monoclinic Hf2Ti4Ge3N3 (C2/c) | r²SCAN | density of states at the Fermi level with spin-orbit coupling 0.48 per eV per atom
monoclinic NaVTe2 (C2/m) | r2SCAN+rVV10 | density of states at the Fermi level with spin-orbit coupling 0.23 per eV per atom
tetragonal PaSbTe (P4/nmm) | r2SCAN+rVV10 | density of states at the Fermi level with spin-orbit coupling 0.49 per eV per atom
orthorhombic Sc12Cu5Bi (Immm) | r²SCAN | density of states at the Fermi level with spin-orbit coupling 0.70 per eV per atom
cubic TaMn4Pt (F-43m) | r²SCAN | density of states at the Fermi level with spin-orbit coupling 0.85 per eV per atom | SOC-corrected cohesive energy 4.41 eV/atom
monoclinic Tl2InSe3 (C2/c) | r2SCAN+rVV10 | density of states at the Fermi level with spin-orbit coupling 0.31 per eV per atom
monoclinic Pd8AlTe2 (C2/m) | r²SCAN | density of states at the Fermi level with spin-orbit coupling 0.36 per eV per atom
rhombohedral PdPt2Au (R-3m) | r²SCAN | density of states at the Fermi level with spin-orbit coupling 1.22 per eV per atom
Ce2Pt2Cd (P4/mbm) | r²SCAN | density of states at the Fermi level with spin-orbit coupling 1.24 per eV per atom
orthorhombic HfTi3N (Pmn21) | r²SCAN | density of states at the Fermi level with spin-orbit coupling 0.59 per eV per atom | SOC-corrected cohesive energy 5.79 eV/atom
CaTaNbIr2 (I-4m2) | r²SCAN | density of states at the Fermi level with spin-orbit coupling 0.54 per eV per atom | SOC-corrected cohesive energy 6.33 eV/atom
triclinic Ni8Rh6Pt (P-1) | r²SCAN | density of states at the Fermi level with spin-orbit coupling 1.04 per eV per atom | SOC-corrected cohesive energy 4.88 eV/atom
hexagonal HfReSi (P-62m) | r²SCAN | density of states at the Fermi level with spin-orbit coupling 0.24 per eV per atom
SrSc4Pt5 (P4/mmm) | r²SCAN | density of states at the Fermi level with spin-orbit coupling 0.48 per eV per atom
orthorhombic TaNi2B2 (Cmc21) | r²SCAN | density of states at the Fermi level with spin-orbit coupling 0.48 per eV per atom | SOC-corrected cohesive energy 6.34 eV/atom
rhombohedral Sc4NiRh2Au (R-3m) | r²SCAN | density of states at the Fermi level with spin-orbit coupling 0.58 per eV per atom
Li5SnAs3 (C2/c) | r²SCAN | density of states at the Fermi level with spin-orbit coupling 0.10 per eV per atom
monoclinic La4AsPTe2 (P2/m) | r2SCAN+rVV10 | density of states at the Fermi level with spin-orbit coupling 0.44 per eV per atom
rhombohedral SrRh2Sb (R-3m) | r²SCAN | density of states at the Fermi level with spin-orbit coupling 0.51 per eV per atom
triclinic Ta3Nb3Au (P-1) | r²SCAN | density of states at the Fermi level with spin-orbit coupling 0.85 per eV per atom
hexagonal ordered Ni3Sn0.5Ge0.5 (P-6m2) | r²SCAN | density of states at the Fermi level with spin-orbit coupling 0.52 per eV per atom
monoclinic BiSb2 (Cm) | r2SCAN+rVV10 | density of states at the Fermi level with spin-orbit coupling 0.05 per eV per atom
orthorhombic TaCoNiPt (Pmmm) | r²SCAN | density of states at the Fermi level with spin-orbit coupling 0.18 per eV per atom | SOC-corrected cohesive energy 5.86 eV/atom
Ca2Pd9Sn3 (Cmcm) | r²SCAN | density of states at the Fermi level with spin-orbit coupling 0.42 per eV per atom